DFT results

1. gallium zinc oxide (amorphous, 1 Ga per 1 Zn), O atom (neighbours Ga at 1.83 Å (which has 4 O), Zn at 1.93 Å (4 O), Zn at 1.97 Å (5 O)), pristine structure from quench run 1, 1 eV line broadening, absolute energy scale set by the measured peak of ZnO: r²SCAN with half a core hole (remark: such values missed their lab check; a learned potential made the glass) onset of the O K-edge absorption (where the cross-section reaches 0.25 Mb) 532.37 eV, centroid of the O K-edge absorption (over 528 to 548 eV) 538.87 eV, peak energy of the O K-edge absorption (1st of 2 peaks) 535.3 eV, peak energy of the O K-edge absorption (2nd of 2 peaks) 538.0 eV
2. InGaZnO4 with an amorphous structure, O atom (neighbours Ga at 1.90 Å (which has 4 O), Zn at 1.93 Å (3 O), Zn at 2.14 Å (4 O), In at 2.19 Å (5 O)), pristine structure from quench run 1, 1 eV line broadening, absolute energy scale set by the measured peak of ZnO: r²SCAN with half a core hole (remark: such values missed their lab check; a learned potential made the glass) onset of the O K-edge absorption (where the cross-section reaches 0.25 Mb) 532.45 eV, centroid of the O K-edge absorption (over 528 to 548 eV) 538.85 eV, peak energy of the O K-edge absorption (1st of 3 peaks) 535.0 eV, peak energy of the O K-edge absorption (2nd of 3 peaks) 540.9 eV, peak energy of the O K-edge absorption (3rd of 3 peaks) 544.1 eV
3. amorphous In-Ga-Zn-O (In:Ga:Zn = 5:1:6), O atom (of a hydroxyl; neighbours In at 2.19 Å (which has 5 O), In at 2.19 Å (6 O), In at 2.25 Å (5 O); H at 0.969 Å; 0.97 Å from the defect) at interstitial H (charge +1; as a hydroxyl; nearest metals In at 2.5 Å, In at 2.6 Å, In at 2.7 Å, Ga at 2.7 Å and Zn at 3.0 Å), spectral broadening 1 eV, measured ZnO peak used as the energy calibration standard: LAK with a full core hole on r²SCAN geometries (remark: such values missed their lab check; a learned potential made the glass) onset of the O K-edge absorption (where the cross-section reaches 0.25 Mb) 533.81 eV, centroid of the O K-edge absorption (over 528 to 548 eV) 539.22 eV, peak energy of the O K-edge absorption (1st of 3 peaks) 535.3 eV, peak energy of the O K-edge absorption (2nd of 3 peaks) 540.0 eV, peak energy of the O K-edge absorption (3rd of 3 peaks) 542.4 eV
4. amorphous In-Ga-Zn-O (In:Ga:Zn = 3:2:1), O atom (neighbours Ga at 1.80 Å (which has 4 O), In at 2.10 Å (5 O), In at 2.16 Å (6 O)), pristine structure from quench run 6, 1 eV line broadening, absolute energy scale set by the measured peak of ZnO: r²SCAN with a full core hole (remark: such values missed their lab check; a learned potential made the glass) onset of the O K-edge absorption (where the cross-section reaches 0.25 Mb) 532.19 eV, centroid of the O K-edge absorption (over 528 to 548 eV) 538.35 eV, peak energy of the O K-edge absorption (1st of 2 peaks) 534.0 eV, peak energy of the O K-edge absorption (2nd of 2 peaks) 536.1 eV
5. amorphous In-Ga-Zn-O (In:Ga:Zn = 2:1:3), O atom (of a hydroxyl; neighbours Zn at 2.10 Å (which has 4 O), In at 2.24 Å (6 O), In at 2.30 Å (6 O); H at 0.984 Å; 0.98 Å from the defect) at interstitial H (charge +1; as a hydroxyl; nearest metals Zn at 2.4 Å, Zn at 2.4 Å, In at 2.5 Å, In at 2.6 Å and In at 2.7 Å), spectral broadening 1 eV, measured ZnO peak used as the energy calibration standard: r²SCAN with a full core hole (remark: such values missed their lab check; a learned potential made the glass) onset of the O K-edge absorption (where the cross-section reaches 0.25 Mb) 533.55 eV, centroid of the O K-edge absorption (over 528 to 548 eV) 539.18 eV, peak energy of the O K-edge absorption (1st of 2 peaks) 536.6 eV, peak energy of the O K-edge absorption (2nd of 2 peaks) 538.0 eV
6. indium zinc oxide (amorphous, 1 In per 1 Zn), O atom (neighbours Zn at 1.96 Å (which has 4 O), In at 2.09 Å (4 O), In at 2.14 Å (6 O), Zn at 2.22 Å (5 O)), pristine structure from quench run 5, 1 eV line broadening, absolute energy scale set by the measured peak of ZnO: r²SCAN with a full core hole (remark: such values missed their lab check; a learned potential made the glass) onset of the O K-edge absorption (where the cross-section reaches 0.25 Mb) 531.40 eV, centroid of the O K-edge absorption (over 528 to 548 eV) 538.33 eV, peak energy of the O K-edge absorption (1st of 3 peaks) 535.2 eV, peak energy of the O K-edge absorption (2nd of 3 peaks) 536.6 eV, peak energy of the O K-edge absorption (3rd of 3 peaks) 545.9 eV
7. amorphous In-Ga-Zn-O (In:Ga:Zn = 2:3:1), O atom (neighbours Ga at 1.83 Å (which has 4 O), Ga at 1.99 Å (5 O), In at 2.18 Å (6 O)), pristine structure from quench run 7, 1 eV line broadening, absolute energy scale set by the measured peak of ZnO: LAK with a full core hole on r²SCAN geometries (remark: such values missed their lab check; a learned potential made the glass) onset of the O K-edge absorption (where the cross-section reaches 0.25 Mb) 532.00 eV, centroid of the O K-edge absorption (over 528 to 548 eV) 538.73 eV, peak energy of the O K-edge absorption (1st of 4 peaks) 533.5 eV, peak energy of the O K-edge absorption (2nd of 4 peaks) 538.5 eV, peak energy of the O K-edge absorption (3rd of 4 peaks) 540.1 eV, peak energy of the O K-edge absorption (4th of 4 peaks) 546.3 eV
8. indium gallium oxide (amorphous, 1 In per 2 Ga), O atom (neighbours Ga at 1.85 Å (which has 5 O), Ga at 1.98 Å (5 O), In at 2.23 Å (6 O)), pristine structure from quench run 7, 1 eV line broadening, absolute energy scale set by the measured peak of ZnO: r²SCAN with half a core hole (remark: such values missed their lab check; a learned potential made the glass) onset of the O K-edge absorption (where the cross-section reaches 0.25 Mb) 531.81 eV, centroid of the O K-edge absorption (over 528 to 548 eV) 539.09 eV, peak energy of the O K-edge absorption (1st of 5 peaks) 533.8 eV, peak energy of the O K-edge absorption (2nd of 5 peaks) 535.9 eV, peak energy of the O K-edge absorption (3rd of 5 peaks) 538.9 eV, peak energy of the O K-edge absorption (4th of 5 peaks) 542.2 eV
9. amorphous In-Ga oxide (In:Ga = 2:1), O atom (neighbours Ga at 1.89 Å (which has 5 O), Ga at 1.90 Å (4 O), In at 2.18 Å (5 O)), defect-free, quenched sample 1, 1 eV broadening, energy scale calibrated to ZnO's measured peak: r²SCAN with a full core hole (remark: such values missed their lab check; a learned potential made the glass) onset of the O K-edge absorption (where the cross-section reaches 0.25 Mb) 532.10 eV, centroid of the O K-edge absorption (over 528 to 548 eV) 538.62 eV, peak energy of the O K-edge absorption (1st of 3 peaks) 534.2 eV, peak energy of the O K-edge absorption (2nd of 3 peaks) 538.2 eV, peak energy of the O K-edge absorption (3rd of 3 peaks) 546.2 eV
10. gallium zinc oxide (amorphous, 5 Ga per 1 Zn), O atom (neighbours Ga at 1.77 Å (which has 4 O), Zn at 1.86 Å (4 O), Ga at 1.88 Å (4 O)), pristine structure from quench run 2, 1 eV line broadening, absolute energy scale set by the measured peak of ZnO: LAK with a full core hole on r²SCAN geometries (remark: such values missed their lab check; a learned potential made the glass) onset of the O K-edge absorption (where the cross-section reaches 0.25 Mb) 532.92 eV, centroid of the O K-edge absorption (over 528 to 548 eV) 538.95 eV, peak energy of the O K-edge absorption (1st of 3 peaks) 535.4 eV, peak energy of the O K-edge absorption (2nd of 3 peaks) 537.2 eV, peak energy of the O K-edge absorption (3rd of 3 peaks) 544.3 eV
11. amorphous Ga2O3, O atom (of those within 4 Å) whose 1s level changes most at an O vacancy (charge +2): LAK with a full core hole on r²SCAN geometries (remark: such values missed their lab check; a learned potential made the glass; some sites aren't minima in HSE06; some sites include a lasting rearrangement of the glass) onset of the O K-edge absorption (where the cross-section reaches 0.25 Mb, with 1 eV broadening, calibrated to ZnO's measured peak, mean over 39 sites) 532.53 eV, onset of the O K-edge absorption (where the cross-section reaches 0.25 Mb, with 1 eV broadening, calibrated to ZnO's measured peak, lowest of 39 sites) 530.34 eV, onset of the O K-edge absorption (where the cross-section reaches 0.25 Mb, with 1 eV broadening, calibrated to ZnO's measured peak, highest of 39 sites) 533.39 eV, scatter (1σ) of the onset of the O K-edge absorption (over 39 sites) 0.56 eV, onset of the O K-edge absorption (where the cross-section reaches 0.25 Mb, with 1 eV broadening, calibrated to ZnO's measured peak, mean over the 34 sites where it's bonded to 3 Ga) 532.65 eV, onset of the O K-edge absorption (where the cross-section reaches 0.25 Mb, with 1 eV broadening, calibrated to ZnO's measured peak, mean over the 3 sites where it's bonded to 4 Ga) 532.25 eV
12. indium zinc oxide (amorphous, 1 In per 3 Zn), O atom (neighbours Zn at 1.88 Å (which has 4 O), Zn at 1.94 Å (4 O), Zn at 1.97 Å (4 O), Zn at 1.99 Å (4 O)), pristine structure from quench run 6, 1 eV line broadening, absolute energy scale set by the measured peak of ZnO: r²SCAN with half a core hole (remark: such values missed their lab check; a learned potential made the glass) onset of the O K-edge absorption (where the cross-section reaches 0.25 Mb) 532.27 eV, centroid of the O K-edge absorption (over 528 to 548 eV) 538.91 eV, peak energy of the O K-edge absorption (the only peak) 537.9 eV
13. indium zinc oxide (amorphous, 2 In per 1 Zn), O atom (neighbours Zn at 2.01 Å (which has 5 O), In at 2.10 Å (6 O), In at 2.18 Å (6 O), In at 2.23 Å (6 O)), pristine structure from quench run 4, 1 eV line broadening, absolute energy scale set by the measured peak of ZnO: r²SCAN with a full core hole (remark: such values missed their lab check; a learned potential made the glass) onset of the O K-edge absorption (where the cross-section reaches 0.25 Mb) 531.76 eV, centroid of the O K-edge absorption (over 528 to 548 eV) 538.25 eV, peak energy of the O K-edge absorption (1st of 2 peaks) 534.3 eV, peak energy of the O K-edge absorption (2nd of 2 peaks) 537.5 eV
14. indium gallium oxide (amorphous, 1 In per 5 Ga), O atom (of a hydroxyl; neighbours Ga at 1.83 Å (which has 4 O), Ga at 2.07 Å (5 O); H at 0.983 Å; 0.98 Å from the defect) at interstitial H (charge +1; as a hydroxyl; nearest metals Ga at 2.3 Å, Ga at 2.6 Å, Ga at 2.6 Å, Ga at 2.7 Å and Ga at 2.9 Å), spectral broadening 1 eV, measured ZnO peak used as the energy calibration standard: LAK with a full core hole on r²SCAN geometries (remark: such values missed their lab check; a learned potential made the glass) onset of the O K-edge absorption (where the cross-section reaches 0.25 Mb) 533.91 eV, centroid of the O K-edge absorption (over 528 to 548 eV) 539.79 eV, peak energy of the O K-edge absorption (1st of 4 peaks) 536.0 eV, peak energy of the O K-edge absorption (2nd of 4 peaks) 537.9 eV, peak energy of the O K-edge absorption (3rd of 4 peaks) 539.8 eV, peak energy of the O K-edge absorption (4th of 4 peaks) 547.3 eV
15. amorphous In-Ga-Zn-O (In:Ga:Zn = 1:4:1), O atom (neighbours Ga at 1.91 Å (which has 5 O), In at 2.06 Å (5 O), In at 2.15 Å (5 O); 3.54 Å from the defect) at an O vacancy (charge 0; the missing O was bonded to 1 In, 2 Ga and 1 Zn; nearest metals Ga at 1.5 Å, Zn at 1.8 Å, In at 2.3 Å, Ga at 2.8 Å and Zn at 3.1 Å), spectral broadening 1 eV, measured ZnO peak used as the energy calibration standard: r²SCAN with a full core hole (remark: such values missed their lab check; a learned potential made the glass) onset of the O K-edge absorption (where the cross-section reaches 0.25 Mb) 531.36 eV, centroid of the O K-edge absorption (over 528 to 548 eV) 538.96 eV, peak energy of the O K-edge absorption (1st of 2 peaks) 532.7 eV, peak energy of the O K-edge absorption (2nd of 2 peaks) 540.2 eV
16. gallium zinc oxide (amorphous, 1 Ga per 5 Zn), O atom (neighbours Zn at 1.87 Å (which has 4 O), Zn at 1.91 Å (4 O), Zn at 1.93 Å (4 O)), pristine structure from quench run 2, 1 eV line broadening, absolute energy scale set by the measured peak of ZnO: r²SCAN with a full core hole (remark: such values missed their lab check; a learned potential made the glass) onset of the O K-edge absorption (where the cross-section reaches 0.25 Mb) 531.59 eV, centroid of the O K-edge absorption (over 528 to 548 eV) 538.52 eV, peak energy of the O K-edge absorption (1st of 3 peaks) 533.3 eV, peak energy of the O K-edge absorption (2nd of 3 peaks) 536.4 eV, peak energy of the O K-edge absorption (3rd of 3 peaks) 544.8 eV
17. amorphous In-Ga-Zn-O (In:Ga:Zn = 2:1:2), O atom (neighbours Ga at 1.88 Å (which has 4 O), In at 2.06 Å (4 O), In at 2.23 Å (6 O); 1.68 Å from the defect) at an O vacancy (charge +2; the missing O was bonded to 1 In, 1 Ga and 1 Zn; nearest metals Ga at 1.9 Å, Zn at 2.0 Å, In at 2.6 Å, Ga at 3.3 Å and Ga at 3.3 Å), spectral broadening 1 eV, measured ZnO peak used as the energy calibration standard: r²SCAN with a full core hole (remark: such values missed their lab check; a learned potential made the glass; includes a lasting rearrangement of the glass) onset of the O K-edge absorption (where the cross-section reaches 0.25 Mb) 531.54 eV, centroid of the O K-edge absorption (over 528 to 548 eV) 538.45 eV, peak energy of the O K-edge absorption (1st of 3 peaks) 533.3 eV, peak energy of the O K-edge absorption (2nd of 3 peaks) 535.4 eV, peak energy of the O K-edge absorption (3rd of 3 peaks) 539.4 eV
18. indium zinc oxide (amorphous, 1 In per 2 Zn), O atom (neighbours Zn at 1.92 Å (which has 4 O), Zn at 1.94 Å (3 O), Zn at 2.05 Å (4 O), In at 2.14 Å (6 O); 2.52 Å from the defect) at an O vacancy (charge 0; the missing O was bonded to 2 In and 2 Zn; nearest metals Zn at 1.7 Å, In at 1.8 Å, In at 2.1 Å, Zn at 2.9 Å and Zn at 3.5 Å), spectral broadening 1 eV, measured ZnO peak used as the energy calibration standard: r²SCAN with a full core hole (remark: such values missed their lab check; a learned potential made the glass; it may ionize in a larger cell) onset of the O K-edge absorption (where the cross-section reaches 0.25 Mb) 531.92 eV, centroid of the O K-edge absorption (over 528 to 548 eV) 538.79 eV, peak energy of the O K-edge absorption (1st of 4 peaks) 534.0 eV, peak energy of the O K-edge absorption (2nd of 4 peaks) 537.0 eV, peak energy of the O K-edge absorption (3rd of 4 peaks) 539.3 eV, peak energy of the O K-edge absorption (4th of 4 peaks) 546.2 eV
19. indium zinc oxide (amorphous, 1 In per 5 Zn), O atom (neighbours Zn at 1.89 Å (which has 3 O), Zn at 1.98 Å (4 O), Zn at 2.13 Å (4 O), Zn at 2.15 Å (4 O); 1.61 Å from the defect) at an O vacancy (charge +2; the missing O was bonded to 4 Zn; nearest metals Zn at 1.9 Å, Zn at 1.9 Å, Zn at 2.1 Å, Zn at 2.3 Å and Zn at 3.4 Å), spectral broadening 1 eV, measured ZnO peak used as the energy calibration standard: r²SCAN with half a core hole (remark: such values missed their lab check; a learned potential made the glass; includes a lasting rearrangement of the glass) onset of the O K-edge absorption (where the cross-section reaches 0.25 Mb) 531.41 eV, centroid of the O K-edge absorption (over 528 to 548 eV) 538.43 eV, peak energy of the O K-edge absorption (1st of 3 peaks) 534.5 eV, peak energy of the O K-edge absorption (2nd of 3 peaks) 540.4 eV, peak energy of the O K-edge absorption (3rd of 3 peaks) 544.1 eV
20. gallium zinc oxide (amorphous, 1 Ga per 2 Zn), O atom (neighbours Ga at 1.87 Å (which has 4 O), Zn at 2.01 Å (4 O), Zn at 2.06 Å (4 O), Zn at 2.12 Å (5 O)), pristine structure from quench run 4, 1 eV line broadening, absolute energy scale set by the measured peak of ZnO: LAK with a full core hole on r²SCAN geometries (remark: such values missed their lab check; a learned potential made the glass) onset of the O K-edge absorption (where the cross-section reaches 0.25 Mb) 532.11 eV, centroid of the O K-edge absorption (over 528 to 548 eV) 538.58 eV, peak energy of the O K-edge absorption (1st of 3 peaks) 534.1 eV, peak energy of the O K-edge absorption (2nd of 3 peaks) 539.6 eV, peak energy of the O K-edge absorption (3rd of 3 peaks) 542.0 eV
21. amorphous In-Ga-Zn-O (In:Ga:Zn = 10:1:1), O atom (neighbours Zn at 1.94 Å (which has 5 O), In at 2.17 Å (6 O), In at 2.18 Å (6 O), In at 2.38 Å (6 O)), pristine structure from quench run 5, 1 eV line broadening, absolute energy scale set by the measured peak of ZnO: LAK with a full core hole on r²SCAN geometries (remark: such values missed their lab check; a learned potential made the glass) onset of the O K-edge absorption (where the cross-section reaches 0.25 Mb) 531.61 eV, centroid of the O K-edge absorption (over 528 to 548 eV) 538.08 eV, peak energy of the O K-edge absorption (1st of 3 peaks) 533.4 eV, peak energy of the O K-edge absorption (2nd of 3 peaks) 535.9 eV, peak energy of the O K-edge absorption (3rd of 3 peaks) 538.6 eV
22. amorphous In-Ga-Zn-O (In:Ga:Zn = 1:3:6), O atom (neighbours Zn at 1.89 Å (which has 4 O), Zn at 1.89 Å (4 O), In at 2.02 Å (5 O)), pristine structure from quench run 7, 1 eV line broadening, absolute energy scale set by the measured peak of ZnO: r²SCAN with a full core hole (remark: such values missed their lab check; a learned potential made the glass) onset of the O K-edge absorption (where the cross-section reaches 0.25 Mb) 531.66 eV, centroid of the O K-edge absorption (over 528 to 548 eV) 538.51 eV, peak energy of the O K-edge absorption (1st of 2 peaks) 536.6 eV, peak energy of the O K-edge absorption (2nd of 2 peaks) 540.1 eV